When MgPdGa (space group Pnma) is calculated with r2SCAN+SOC (remark: doubtful: it includes the strain energy of another functional's geometry), the formation enthalpy is -0.6 eV atom⁻¹.
When the neutral O interstitial in Y₆As₅Bi (space group C2/m) (36-atom supercell, referenced to the pure elements) is calculated with MS-B86bl (remark: doubtful: it includes the strain energy of another functional's geometry), the defect formation enthalpy ΔHf is -1.5 eV.
When a substitutional As impurity at the Se site in Bi₃SeS₃ (space group P2₁/m) (1 of 4 replaced) is calculated with r2SCAN, the lattice parameter a is 8.752 angstrom, the lattice parameter b is 4.031 angstrom, the cell length c is 11.48 angstrom, the doped-site bond distance d_avg, averaged over the 6 nearest neighbours is 3.011 angstrom and the change in cell volume per atom is 0.352 %.
When a neutral vacancy on the Si sublattice (next to 8 Nb and 2 Si) in niobium silicide Nb₆Si₅ (space group C2/c) (44-atom supercell) is calculated with HSEsol, the D(E) averaged from about 0.4 eV below to about 0.4 eV above EF is 0.417 states/eV per atom.
We ran HISS on the (11-20) surface of Cu6InSn (space group P-6m2) (8.1 Å film) (remark: doubtful: it includes the strain energy of another functional's geometry) and found that its surface energy γ is 1.2 J/m^2.
We ran SevenNet-0 (machine-learned potential) on Cu4Sn2Te5S (space group P1) and found that its Hill shear modulus is 9.15 GPa, its E_VRH is 25.72 GPa, its frequency of the highest optical mode at Γ in the computed cell is 276.3 1/cm, its Cu₂SnS₃–Cu₂SnTe₃ mixing energy (Cc endmembers as reference) is 9.422 meV per atom, its ν_VRH is 0.405 and its longitudinal wave velocity of the polycrystalline aggregate is 3.149 km/s.
When Cd₂STe (space group Pmc2₁) is calculated with SevenNet-0+D3(BJ) (machine-learned potential), the volume per atom is 29 Å3/atom.
When a neutral vacancy on the Al sublattice (site 3 of 3) in indium aluminum phosphide InAl₅P₆ (space group C222) (24-atom supercell, referenced to the pure elements) is calculated with PET-OMat-S (machine-learned potential), the defect formation enthalpy ΔHf is 4.9 eV.
When a substitutional Ir impurity at the Ga site in gallium monosulfide (space group R3̄m) (1 of 14 replaced) is calculated with rVV10, the total spin magnetic moment of the cell is 2 μ_B and the max. atomic spin moment ms is 0.854 μ_B.
When a substitutional B impurity at the Te site in rock-salt gallium(II) telluride (1 of 16 replaced) is calculated with r2SCAN (remark: doubtful), the ΔE_sub is 2.7 eV.
When LiCu2TaSeS3 (space group Cm) is calculated with PBEsol, the static k value is 6.
When the (100) facet of hafnium titanium silicide HfTi₂Si₂ (space group P4/mbm) (6.9 Å slab) is calculated with PBEsol+DMFT, the max. long-lived d moment (PM state) is 0.277 μ_B, the largest equal-time local magnetic moment of any d shell is 1.667 μ_B and the QP mass enhancement is 1.129.